First-principles data

Ba2Mg4CoPt in Amm2, No. 38, Amm2 atomic arrangement with 44% mixed pairs | DFT-HSE06 (remark: doubtful: it includes the strain energy of another functional's geometry) | ΔH_f -0.3 eV per atom
UPt2Sn in P63/mmc, No. 194 | DFT-HSE06 | electronic density of states near the Fermi level (within about 0.2 eV) 0.619 states/eV per atom | spin polarisation of the electronic states near the Fermi level 13.03 % | largest single-site spin moment (m_max) 1.971 μB
Pb3P4 in P-43m | DFT-r2SCAN | V/N 28 Å3/atom
kesterite Cu2ZnSiS4 in I-4 | HSE12s | m_e* 0.25 mₑ
Sn2PtS6 in P-3m1 | rev-vdW-DF2 | polycrystalline shear modulus in the Voigt-Reuss-Hill approximation 24.99 GPa | aggregate Young's modulus Y (VRH) 61.96 GPa | elastic modulus C11 145.2 GPa | elastic modulus C12 40.61 GPa | elastic modulus C13 18.79 GPa
CuCrS2 in P63/mmc | DFT-HSE06 | net magnetization 0.8 μB/atom
Ta2MoOs in Fm-3m, No. 225 | DFT-r2SCAN | V/N 16 Å3/atom
Ag2ZnSiS4 in I-4, No. 82, (001) plane strained biaxially by -1.5% | DFT-HSE06 | unit-cell parameter a 5.628 Å | unit cell dimension c 10.52 Å | theoretical density 4.362 g/cc | mean NN distance 2.263 Å | minimum distance from Zn to its nearest neighbors 2.347 Å | distance from zinc to the furthest atom in its first coordination sphere 2.347 Å [measured: unstrained Ag2ZnSiS4 (monoclinic, Pc): density = 4.366 g/cm³ (calculated from X-ray cell)]
C5H3Br2N in Fmm2 | G0W0+BSE | E_B of the lowest-lying direct exciton 1.512 eV | lowest bright exciton energy 4.856 eV | refractive index at λ = 589 nm from the Bethe–Salpeter equation 1.849
Mn3Cr5Fe3Si5 in R3m, No. 160, (0001) plane strained biaxially by -3% | DFT-PBEsol (remark: doubtful) | spin polarisation of the electronic states near the Fermi level 34.29 % | largest single-site spin moment (m_max) 1.776 μB | strain-induced change in total energy 26.12 meV/atom | avg. in-plane stress (+ = tension) -13.01 GPa
In8As7Sb in R3, No. 146, uniaxial [11-20] strain of -3% | PBE0 | calculated min. direct gap 0.646 eV
SnGe2STe2 in P-3m1 | DFT-r2SCAN | V/N 26 Å3/atom